DFT results

| crystal | symmetry | system | method | remark | result |
|---|---|---|---|---|---|
| InGaSSe | R3m | sheet, thickness of 2 layers | r²SCAN+rVV10 | doubtful | electron affinity 4.42 eV |
| BaSrCoNiO5 | Pmmm | - | WC | - | magnetic moment 0.47 μB/atom |